| formula | symmetry | case | functional | remark | result |
|---|---|---|---|---|---|
| Ba2MgAl7 | P-4m2 | in the Ba2ZnAl7 lattice | revTPSS | doubtful | electronic DOS in a window of about ±0.2 eV centered on the Fermi energy 0.271 states/eV per atom |
| MnFe2Si | Fm-3m | -1.5% uniaxial strain along [001] | MS0 | - | electronic DOS in a window of about ±0.2 eV centered on the Fermi energy 0.364 states/eV per atom; ⟨vF⟩ 2.148 10⁵ m/s; spin polarization near the Fermi level 99.97 %; largest local spin magnetic moment μ_spin 2.556 μ_B; ΔE vs. the undeformed cell -26.31 meV atom⁻¹; uniaxial stress (tension positive) 2.384 GPa |